ordered Sc<sub>0.6</sub>Ga<sub>0.4</sub>N [C2/m]; GGA-PBE; atomic volume 11 Å³/atom
fcc Ca [Fm-3m]; PW91; DOS near E<sub>F</sub> (about ±0.4 eV) 1.188 states/eV per atom
Ti<sub>4</sub>C<sub>3</sub>N [Pm-3m], O-on-N substitution (O<sub>N</sub>), 1/4 substitution; r²SCAN; ΔE<sub>sub</sub> -2.0 eV
Fe<sub>3</sub>NiB<sub>4</sub> [Pm]; GGA-PBEsol; cell length a 3.952 Å; length of lattice vector b 2.947 Å; c 5.295 Å; ∠(a, c) of the conventional cell 90.68 degrees
ordered Sn<sub>0.2</sub>Si<sub>0.8</sub>C [R3m], neutral Sn-on-Si antisite defect (Sn<sub>Si</sub>) (site 3 of 4), 40-atom host supercell; HSE06@PBE; calculated maximum bandgap in the neighbourhood of the Fermi energy 1.707 eV; calculated gap between the highest occupied and lowest unoccupied levels 1.707 eV
Co<sub>4</sub>Sb<sub>3</sub>AsS<sub>4</sub> [R3]; PET-OMat-S+D3(BJ) (machine-learned potential); E<sub>f</sub> -0.5 eV per atom
GaAl<sub>2</sub>Sb<sub>2</sub>As [Cm], Ge-on-Al substitution (Ge<sub>Al</sub>), 1/10 substitution; TPSS (remark: doubtful); calculated maximum bandgap in the neighbourhood of the Fermi energy 0.492 eV
InWO<sub>3</sub> [Pm-3m]; PET-MAD-S 1.6 (machine-learned potential); VRH shear modulus G 97.84 GPa; Young's modulus E in the Hill approximation 256.1 GPa; highest Gamma-point phonon wavenumber of the calculated cell 712.1 1/cm; ν<sub>H</sub> 0.309; polycrystalline longitudinal elastic wave velocity v<sub>l</sub> 6.205 km s⁻¹; transverse acoustic velocity v<sub>T</sub> in polycrystalline form 3.264 km s⁻¹